perovskite BaTiO3 with 2 substitutional Na_Ba and 1 V_O in 8 formula units, lowest arrangement found, stress-free, space group Pm by r2SCAN+rVV10 (remark: not checked against measurements) → mean bond length of Ba 2.812 Å, shortest bond of Ba 2.712 Å, effective coordination number of Ba 11.3, largest displacement of Ba from its ideal site 0.18 Å, mean bond length of Na 2.719 Å, shortest bond of Na 2.563 Å
O-deficient, Ba-doped monoclinic ZrO2 (P21/c), 6.25% of cation sites holding Ba and 3.12% of O sites empty for charge neutrality, clamped to the polar phase's (001) plane at -2% biaxial strain, in its own lowest orientation, one quasi-random Zr30Ba2O62 cell by r2SCAN+rVV10 → mean bond length of Ba 2.572 Å